compound  space group  functional  result
Au₆ScY  C2/m, #12  r2SCAN  nearest neighbours (Sc–Au) 2.86 Å; nearest neighbours (Au–Au) 2.90 Å; nearest neighbours (Y–Au) 2.98 Å
O₃₂Sb₇V₉  P-1, #2  r2SCAN+U  nearest neighbours (V–O) 1.88 Å; nearest neighbours (Sb–O) 1.94 Å
CoO₇P₂  P-1, #2  r2SCAN+U  nearest neighbours (P–O) 1.50 Å; nearest neighbours (Co–O) 1.88 Å
Ni₂RhRu  I-4m2, #119  r2SCAN  nearest neighbours (Ni–Rh) 2.54 Å; nearest neighbours (Ni–Ru) 2.54 Å
Fe₁₀V₂Y  Immm, #71  r2SCAN  nearest neighbours (Fe–Fe) 2.38 Å; nearest neighbours (V–V) 2.49 Å; nearest neighbours (Y–Fe) 2.97 Å
MnV2Se4S2  R3m  r2SCAN+rVV10  nearest neighbours (Mn–S) 2.38 Å; nearest neighbours (V–Se) 2.49 Å
TaNi2Zn  Fm-3m  r2SCAN  nearest neighbours (Ni–Zn) 2.55 Å; nearest neighbours (Ta–Ni) 2.55 Å
CrIr₂Mg  P4/mmm, #123  r2SCAN  nearest neighbours (Cr–Ir) 2.59 Å; nearest neighbours (Mg–Ir) 2.70 Å